OH-terminated α-cristobalite SiO2(101) bearing 4.9 single Si–OH groups per square nanometer, C atom (in C7H11HfO2; bonded to 3 C and Hf) of the adsorbed product of the step O-Hf(MeCp)2(OMe)* + H2O → O-Hf(MeCp)(OH)(OMe)* + MeCpH (earlier: Hf(MeCp)2Me(OMe) binds at O-H and loses Me as CH4), θ = 0.61 nm⁻²; PBEsol ΔSCF on r²SCAN+rVV10 geometries (remark: not checked against measurements; the product may have lower forms); core-level C 1s binding-energy shift (relative to C bonded to 3 C and Hf in gaseous Hf(MeCp)2Me(OMe)) 0.63 eV